[optB88-vdW//rev-vdW-DF2] Ir(CH₂CHCH₂)(CO)₃(a) → Ir(CO)₃(a) + CH₂CHCH₂(a) on hydrogen-precovered iridium (211) at 5.5 H nm⁻², supercell area of 1.82 nm² (remark: the same calculation in rev-vdW-DF2 missed its lab check on clean surfaces' barriers; an adsorbed state may be short-lived; it may split as it lands; the barrier may be far too high, as the path may not begin at the reactant's lowest pose): activation barrier relative to the adsorbed reactant = 0.47 eV
[rev-vdW-DF2] reaction Si3H8* → SiH3SiH2SiH2* + H* on Si-terminated tetragonal MoSi2(112) precovered with 3.6 (Cp) per nm², supercell area of 1.65 nm² (remark: this method missed its lab check on clean surfaces' barriers; the layer rearranges into a higher form than its reference, and a lower one may exist; the search may have missed a lower arrangement of the layer): activation barrier relative to the adsorbed reactant = 1.09 eV, reverse activation barrier from the separately adsorbed products = 1.13 eV, transition-state energy relative to the gas-phase reactant = 0.68 eV
[rev-vdW-DF2] decomposition of adsorbed HCO to adsorbed CH and adsorbed O on silicon-terminated HfSi(210) (indexed with b < c < a) (remark: this method missed its lab check): activation barrier relative to the adsorbed reactant = 0.66 eV
[rev-vdW-DF2] decomposition of surface-bound CH₃OH to surface-bound CH₂OH and H on Rh(211) with 5.6 coadsorbed Cl atoms per nm², supercell area of 1.07 nm² (remark: this method missed its lab check on clean surfaces' barriers; the barrier may be too high, as the path starts above the reactants' lowest state): activation barrier relative to the adsorbed reactant = 0.78 eV, reverse activation barrier from the separately adsorbed products = 0.57 eV, change in apparent activation energy relative to the clean surface, both measured from the gas phase = 0.40 eV
[optB88-vdW//rev-vdW-DF2] elementary step SiHCl₃* → SiHCl₂* + Cl* on the Si termination of tetragonal WSi₂(112) at 6.4 nm⁻² Br precoverage, supercell area of 1.24 nm² (remark: the same calculation in rev-vdW-DF2 missed its lab check on clean surfaces' barriers; the surface itself rearranges; the layer has a lower arrangement that the search missed; the barrier may be too high, as the path starts above the reactants' lowest state; the layer rearranges into a higher form than its reference, and a lower one may exist): activation barrier relative to the adsorbed reactant = 2.05 eV
[RPBE//rev-vdW-DF2] dissociation step H₂(a) → 2 H(a) over Mo(321) with an adlayer of 9.0 CO per nm², supercell area of 1.11 nm² (remark: the layer has a lower arrangement that the search missed; the search may have missed a lower arrangement of the layer): activation barrier relative to the adsorbed reactant = 0.53 eV, transition-state energy relative to the gas-phase reactant = 0.54 eV, change in apparent activation energy relative to the clean surface, both measured from the gas phase = 0.78 eV
[RPBE//rev-vdW-DF2] decomposition of surface-bound CH₃CH₂OH to surface-bound CH₂CH₂OH and H on Ru(0001) with 5.9 coadsorbed Cl atoms per nm², supercell area of 1.02 nm² (remark: the barrier may be too high, as the path starts above the reactants' lowest state): activation barrier relative to the adsorbed reactant = 1.29 eV, reverse activation barrier from the separately adsorbed products = 0.54 eV, change in apparent activation energy relative to the clean surface, both measured from the gas phase = 0.26 eV
[optB88-vdW//rev-vdW-DF2] reaction AlH(acac)* → Al(acac)* + H* on Al/Cu-terminated θ-CuAl2(101), acac: acetylacetonate (remark: the same calculation in rev-vdW-DF2 missed its lab check): activation barrier relative to the adsorbed reactant = 0.86 eV
[rev-vdW-DF2] reaction ZrHCpCl2* → ZrCpCl2* + H* on Al-terminated D023-ZrAl3(110) (remark: this method missed its lab check): activation barrier relative to the adsorbed reactant = 0.43 eV
[optB88-vdW//rev-vdW-DF2] the reaction SiHCl3* → SiCl3* + H* on Si-terminated NbSi2(10-12) precovered with 7.8 CH3 per nm², 1.53 nm² cell (remark: the same calculation in rev-vdW-DF2 missed its lab check on clean surfaces' barriers; the surface itself rearranges; the layer rearranges into a higher form than its reference, and a lower one may exist; may include a further rebuilding of the surface; the saddle is mainly another motion than the bond's breaking): activation barrier relative to the adsorbed reactant = 1.25 eV, transition-state energy relative to the gas-phase reactant = 0.74 eV
[rev-vdW-DF2] CH₃CH(CH₃)CH₃(a) → CH₃CH(CH₂)CH₃(a) + H(a) on the Al-terminated (100) face of NiAl (remark: this method missed its lab check): activation barrier relative to the adsorbed reactant = 1.01 eV, transition-state energy relative to the gas-phase reactant = 0.63 eV
[optB88-vdW//rev-vdW-DF2] breakup of adsorbed SiH₃N(C(CH₃)(NCH(CH₃)₂))(CH(CH₃)₂) into surface-bound iPr-amd and SiH₃ fragments on the Ni-terminated δ-Ni₂Si(100) slab (bulk axes b < a < c), iPr-amd: N,N'-diisopropylacetamidinate (remark: the same calculation in rev-vdW-DF2 missed its lab check; a lower, chelated state may have been missed; it probably has a faster way to split): activation barrier relative to the adsorbed reactant = 1.08 eV
[rev-vdW-DF2] decomposition of surface-bound Al(C₂H₅)Cl to surface-bound AlCl and C₂H₅ on aluminum-terminated Ni₂Al₃(10-11) (remark: this method missed its lab check; the barrier may be too low, as DFT didn't follow the whole path): activation barrier relative to the adsorbed reactant = 0.36 eV
[rev-vdW-DF2] CH₂CNHCH₂(ads) → CH₂CNHCH(ads) + H(ads) on the Ni(111) surface (remark: this method missed its lab check): activation barrier relative to the adsorbed reactant = 0.52 eV
[RPBE//rev-vdW-DF2] reaction AlH3(N(CH3)3)* → AlH3* + N(CH3)3* on Al-terminated RuAl(100) precovered with 13.0 F per nm², supercell area of 1.07 nm² (remark: the layer rearranges into a higher form than its reference, and a lower one may exist; an adsorbed state may be short-lived; the surface itself rearranges; only an estimate, as no saddle converged): activation barrier relative to the adsorbed reactant = 1.27 eV
[RPBE//rev-vdW-DF2] COH* → CO* + H* on Hf/N-terminated HfN(100): activation barrier relative to the adsorbed reactant = 0.88 eV